| formula | space group | case | theory | remark | result |
|---|---|---|---|---|---|
| amorphous Si3N4 with 4.3 F and 4.3 NH per nm² | - | C atom (bonded to H and 2 C; one of 5 alike) of intact adsorbed aniline, coverage 0.86 per nm² | r²SCAN on r²SCAN+rVV10 geometries | one small patch, and a learned potential made the glass; the surface is metastable, as it has a lower form | ground-state Bader charge of C 0.08 e; Bader atomic charge q(C) in the core-hole final state, hole charge counted -1.23 e; adsorbate Bader electron gain in the core-hole state (overstates charge transfer) 0.11; difference between the highest and lowest initial-state C 1s shifts of like atoms 0.26 eV |
| V on Zr's site in amorphous Ni50Zr50 | - | mean over sites | r2SCAN meta-GGA | not checked against measurements; a learned potential made the glass; only 1 site gave a value; sites were chosen for an easy hop of the host's atom | dopant–vacancy pair binding energy, adjacent Zr vacancy, positive if attractive -0.17 eV; ΔE‡ for the hop into a neighboring Zr vacancy 0.55 eV |
| CoSi₂ (cobalt disilicide) | Fm3̄m, No. 225 | Cd diffusing by the vacancy mechanism, on the Si sublattice, in a pair with one Si vacancy | optB86b-vdW on r²SCAN geometries | not checked against measurements; a structure wasn't relaxed in its final electronic state; the host rearranges differently round the pair and the lone vacancy | Eb(solute–vacancy), with Eb > 0 for attraction 0.79 eV |
| α-cristobalite SiO₂(101) with a surface NH₂ density of 4.9 nm⁻² | - | etch step (*O)3Si(NH2) + HF(g) + H2O(g) → (*O)2SiF(NH2) + *OH + H2O(g) (HF breaking the Si-O back bond, with H2O as the proton's relay), 1.63 nm² surface cell | HSE06-D3(BJ)//r²SCAN+rVV10 | r2SCAN+rVV10 missed its lab check on barriers; a better way to the gas may need less; a lower path may exist; the surface is metastable, as it has a lower form | maximum energy increase from any state to any later state along the reaction path, counting desorption 1.81 eV |
| H-covered AlN(0001)-2×2 with N adatoms | - | reaction B(C2H5)3(g) + H* → B(C2H5)2* + C2H6(g) (exchange with a surface group; the molecule's C atom bonds to the surface group's H atom, and the rest of the molecule stays on the surface) at a surface N adatom, 1.00 nm² supercell | r²SCAN+rVV10 | - | zero-point correction to the activation barrier (from an intermediate) -0.14 eV; ZPE correction to the TS energy (relative to separated reactants) -0.13 eV; vibrational zero-point energy of the separated products relative to the separated reactants -0.04 eV |
| oxalic acid cleavage of the In-O bond in In(OH)₂(H₂O)-OIn(OH)₂(H₂O), a cluster model of In₂O₃, in aqueous solution | - | with 3 extra explicit water molecules and 1 M etchant, route where the new group first attaches to the metal | r²SCAN-D4/SMD//B3LYP-D4 | this method missed its lab check; includes the metal's uptake of water; the metal may hold too few waters; forms with a further bridge, which can be much lower, were left out | free energy of the product complex with respect to the isolated reactants at 25 °C -124.6 kJ/mol |
| amorphous HfSiO4 | - | reaction Hf-O + H2S → Hf-SH + H-O of one molecule with one Hf-O bond, at one 2.02 Å bond picked as typical, with the attacked Hf bonded to 6 O, and the leaving O to 3 Hf at angles of 113° and 147° to the bond | transition-state theory on r²SCAN+rVV10 | not checked against measurements; a learned potential made the glass; other bonds change too; the search is unsure in glasses with a metal; includes the molecule's move from another atom, where it may react more easily; the attacked bond doesn't fully break; no tunnelling or back reaction | common logarithm of the rate constant in s⁻¹ at T = 400 °C, given a molecule neighboring the bond 6.6; common logarithm of the rate constant in s⁻¹ at T = 900 °C, given a molecule neighboring the bond 9.3 |
| surface reaction Si₂H₆_ad → SiH₃SiH₂_ad + H_ad on Si-terminated Mo₃Si(110) in the presence of 7.4 coadsorbed Br per nm² | - | surface cell area 1.35 nm² | RPBE//rev-vdW-DF2 | the layer rearranges into a higher form than its reference, and a lower one may exist; the reactant is unbound in this method, so this means little | transition-state energy relative to the adsorbed reactant 1.73 eV |
| bare Cu₂O (111) substrate | - | surface Cu atom (bonded to O, and to O of the adsorbate; 0.6 Å below the adsorbate-free surface's top heavy atom) beside intact adsorbed acetic acid, adsorbate coverage of 0.81 per nm² | r²SCAN+rVV10 | another termination may be more stable; the surface is metastable, as it has a lower form; includes a rearrangement of the slab | bonded Cu–O distance 1.84 angstrom; substrate–adsorbate bond distance d(Cu–O) 1.85 angstrom |
| IrSi (iridium monosilicide) | Pnma, No. 62 | In diffusing interstitially, cell setting with b < a < c | r2SCAN meta-GGA | - | QB(In, TS) from Bader charge analysis 0.81 e; In magnetic moment at the saddle point 0 μB; V_rel (saddle point) 23.4 Å3; shortest In-Ir interatomic distance at the saddle point 2.51 angstrom; shortest In-Si interatomic distance at the saddle point 2.56 angstrom |
| amorphous indium gallium zinc oxide with an atomic ratio of In:Ga:Zn = 2:1:3 | - | Ga atom (bonded to 5 O at 1.87 to 1.98 Å), quenched structure 3, no defects | r2SCAN meta-GGA | such values missed their lab check; a learned potential made the glass | ⁷¹Ga C_Q 11.1 MHz; quadrupole asymmetry parameter η 0.78 |
| GaAs (gallium arsenide) | - | Pt at an interstitial site (Ptᵢ), spin magnetic moments of 1 and 0 μB in charge states +1 and 0, respectively | HSE06 + one-dimensional multiphonon theory | from an extrapolated curve; near or past the s-wave limit, so it only shows fast capture; such values missed their lab check badly, and real capture can be far faster | σp (direct multiphonon, 300 K, q = 0) 1.8e-13 cm²; σp (direct multiphonon, 150 K, q = 0) 2.9e-13 cm²; σp (direct multiphonon, 450 K, q = 0) 1.2e-13 cm²; hole trapping coefficient at 300 K via direct multiphonon emission, trap charge state 0 prior to capture 2.7e-06 cm³/s; thermal activation energy of σp near 300 K, hole capture by the defect in charge state 0 -0.02 eV |
| dissociation equilibrium [Sc(HSO₄)(H₂O)₆]²⁺ ⇄ H⁺ + [Sc(SO₄)(H₂O)₅]⁺ + H₂O in aqueous medium | - | ligand, in any protonation state: sulfate | r²SCAN-D4/SMD//B3LYP-D4 with no outer waters and a literature proton hydration energy | the same calculation in ωB97M-V/SMD missed its lab check; the method's mean absolute error on like measurements is 4.0 log units | acid dissociation exponent at 25 °C -9.4 |
| the reaction N2O* → NO* + N* on Rh(111) precovered with 1.3 hfac per nm² | - | 1.57 nm² cell, hfac: hexafluoroacetylacetonate | RPBE//rev-vdW-DF2 | the reactant is unbound in this method, so this means little | transition-state energy relative to the adsorbed reactant 0.32 eV |
| amorphous In-Zn mixed oxide with a molar In-to-Zn ratio of 1:5 | - | O atom (neighbours Zn at 1.89 Å (which has 3 O), Zn at 1.95 Å (4 O), Zn at 1.98 Å (4 O), Zn at 2.03 Å (4 O); 3.03 Å from the defect) at an O vacancy with one H 2.6 Å away (charge +1; as H on metal; the missing O was bonded to 1 In and 3 Zn; the metals nearest to the vacant site are Zn at 2.4 Å, Zn at 2.6 Å, Zn at 2.7 Å, In at 2.9 Å and Zn at 3.1 Å) | LAK ΔSCF on r²SCAN geometries | not checked against measurements; a learned potential made the glass; includes a lasting rearrangement of the glass; without the cell's charged background, about 0.2 eV higher per unit of positive charge | ΔBE(O 1s) relative to the O mean in the defect-free film 0.56 eV |
| abstraction Ga(C₂H₅)₃(g) + O(g) → Ga(CH₃CH)(C₂H₅)₂(g) + OH(g) | - | - | ωB97X-D3(BJ) | - | C–H interatomic distance for the bond that reacts in the first reactant 1.11 angstrom; Mayer bond order (MBO) of the reactive C–H bond in the first reactant 0.92; Hirshfeld charge q_Ga in reactant 1 0.50 e; Hirshfeld charge of the reaction-site C atom in the first reactant -0.23 e |
| O_i point defect near the interface of a-Al₂O₃ on a-InGaZnO₄ | - | on the amorphous InGaZnO₄ side of interface 2 at 0.5 Å, 1 O + 1 Zn neighbours in the +2 state and 1 Al + 2 In + 1 Zn in the -2 state | HISS | one site in one model; a metastable level in HSE06; the same calculation in HSE06 missed its lab check | thermodynamic charge-state transition energy (+1/0) measured from the valence band top of amorphous InGaZnO₄ 2.18 eV |
| gaseous SiH2IOH | - | - | ωB97X-D3(BJ) | - | net dipole moment 1.26 D |
| reaction Ir(hfac)(CO)2(g) + 5/2 H2(g) → Ir(s) + 2 CF3CHO(g) + 2 CO(g) + CH4(g) | - | hfac: hexafluoroacetylacetonate | ωB97M(2) with measured sublimation enthalpies | the same calculation in ωB97M-V missed its lab check | ΔrH(298 K) 0.95 eV |
| reaction Ti(N(CH3)2)4* → Ti(CH3NCH2)(N(CH3)2)3* + H* on Si-terminated C54-TiSi2(111) precovered with 8.8 Si per nm² | - | surface cell area 1.82 nm² | harmonic transition-state theory on RPBE//rev-vdW-DF2 | the search may have missed a lower arrangement of the layer; may be too fast, as any rise to the separated fragments isn't counted | log10 of the reactive uptake coefficient per gas-surface collision at T = 300 °C -19.7 |
| GaN (gallium nitride) | - | P–Li complex (P_N–Li_Ga), minimum-energy configuration at every charge state | HSE06 hybrid DFT | not checked against measurements | P_min (q = -1, EF at VBM), lowest principal value of the elastic dipole tensor Pij (P > 0 for expansion) 9.3 eV; intermediate principal value of the force dipole tensor (elastic dipole, positive for dilation of the crystal) in the -1 charge state, EF at the valence band top 17.2 eV; highest elastic dipole principal value for the defect with charge -1, Fermi level at the top of the valence band (expansion positive) 17.2 eV |
| zinc-blende GaP | F-43m | Ir on Ga's site, charge +2, atom: P with 1 Ir at 2.27 Å and 3 Ga at 2.43 Å, 2.3 Å from the defect | HSE06 ΔSCF on r²SCAN geometries | such values missed their lab check, which had only other elements; one k-point can split like atoms by about 0.3 eV; less sure, as charge may have moved towards the hole | P 2p BE shift vs. pristine crystal 1.17 eV |
| baddeleyite-type hafnium oxide | - | S–N complex (S_O–N_O), charge +1, at a 3-fold site of O, C1 symmetry, atom: the defect's S, with 1 N, 3 Hf and 6 O as neighbours | r2SCAN meta-GGA | - | highest single-atom vibrational wavenumber with all other atoms frozen 500 cm⁻¹; single-atom vibrational frequency along the axis of intermediate stiffness with all other atoms frozen 347 cm⁻¹; ν̃_E (softest axis, all other atoms fixed) 304 cm⁻¹ |
| hydroxylated wurtzite ZnO(0001), with 5.6 bridging OH per nm² | - | Sn atom (in C4H13N2OSn; bonded to 2 N and O, and to 2 O of the surface) of the adsorbed product of the step O-Sn(NMe2)3* + H2O → O-Sn(NMe2)2(OH)* + HNMe2 (earlier: Sn(NMe2)4 binds at O-H and loses NMe2 as HNMe2), coverage 0.92 per nm² | PBEsol ΔSCF on r²SCAN+rVV10 geometries | not checked against measurements; the slab has an unscreened polarization field; the product may have lower forms | Sn 3d5/2 binding energy shift with respect to the Sn atom bonded to 4 N in Sn(NMe2)4 vapour -2.18 eV |
| individual gold atom adsorbed on the (0001) surface of ruthenium under an equibiaxial compressive strain of 1.5% | - | - | r²SCAN+rVV10 | this method missed its lab check on metal adatoms | adsorption energy relative to the free atom (negative = bound) -3.711 eV |
| NiCp(NO) adsorbed on Ni-terminated δ-Ni2Si(100) (axes b < a < c) precovered with 22.9 Ni per nm² | - | surface cell area 1.05 nm² | rev-vdW-DF2 | - | q_ads (Bader) -0.55 e; work function shift upon adsorption -0.42 eV; highest harmonic vibrational frequency of the adsorbate 3117 cm⁻¹ |
| ordered In₀.₂₅Al₀.₇₅As | P4̄3m, No. 215 | Pd at an interstitial site (Pdᵢ), ordered structure, atoms exchanged with the bulk elements | rev-vdW-DF2 with HSE06 band edges | a lower state may be missing; not checked against measurements | midgap formation energy 0.76 eV; equilibrium charge state for a mid-gap Fermi level 0.00 e |
| substitutional gadolinium at the Zr site in the 180° polarization domain wall lying on (100) in Pca2_1 ZrO₂ | - | unflipped tetragonal distortion, zero polar-layer shift across the wall, q = -1, defect at x = 0, y = 0, z = 0 of the nonpolar parent cell, areal density 1/(51 Å²) on the wall | LDA on r²SCAN+rVV10 geometries | not checked against measurements; the fixed cell favours places midway through a step; uncorrected for its images' field, which can attract the wall | binding energy of the defect to the domain wall, positive for attraction 0.066 eV |
| GaAl3P4 | P-43m | Ir on Ga's site, an ordered alloy | r²SCAN with HSE06 band edges | - | zero-phonon line energy E_ZPL for capture of an electron by the defect with charge +1 1.28 eV; relaxation energy E_rel (electron capture, initial charge +1) 0.20 eV; mean phonon energy ħω for electron capture at q = +1 40 meV; lower bound to the Huang-Rhys S factor for electron capture at a centre in charge state +1 5.1; classical barrier for electron capture by multiphonon emission at a center of charge +1 1.45 eV; full width at half maximum of the emission band at 300 K for electron capture at charge +1 0.26 eV |
| gaseous SeCl4 | - | name: selenium tetrachloride | G0W0@ωB97X-D3(BJ)//ωB97X-D3(BJ) | - | electron binding energy of occupied level 7, numbered downward from the highest with degenerate levels taken together 15.8 eV; electron binding energy of occupied level 8, numbered downward from the highest with degenerate levels taken together 16.6 eV |
| surface reaction Si₃H₈_ad → SiH₃SiHSiH₃_ad + H_ad on Si-terminated TaSi₂(101̄2) in the presence of 7.9 coadsorbed Br per nm² | - | surface cell area 1.53 nm² | harmonic transition-state theory on rev-vdW-DF2 | this method missed its lab check on clean surfaces' barriers; the surface itself rearranges; an adsorbed state may be short-lived; the layer has a lower arrangement that the search missed; the layer rearranges into a higher form than its reference, and a lower one may exist; may include a further rebuilding of the surface; only an estimate, as no saddle converged | base-10 logarithm of the per-site reverse rate constant in s⁻¹ at 300 °C and unit coverages 2.8 |
| Ruddlesden-Popper Ba4Hf3O10 | - | (001) film at -2% biaxial strain, space group Cmce | r²SCAN+rVV10 | not checked against measurements | O character of the VBM 0.98; fraction of Ba character at the bottom of the conduction band 0.84; fraction of O character at the bottom of the conduction band 0.16 |